Simulation summary

Sr8PtAgAu2 in P2/m
functional: DFT (r2SCAN)
ρλ along the worst axis: 44.4 ×10⁻¹⁶ Ω m²

Sr3Cu6Ga5 in Immm
functional: DFT (r2SCAN)
ρλ along the worst axis: 22.1 ×10⁻¹⁶ Ω m²